DFT results

Pb4GeSn3 (Cm, no. 8) was studied in DFT (LDA), where its computed band gap equals 0.00 eV.
Within r²SCANh, InAl2NAs2 (P3m1) (remark: doubtful: the k-mesh, or the interpolation on it, may be too coarse) is found to have a computed band gap of 0.20 eV.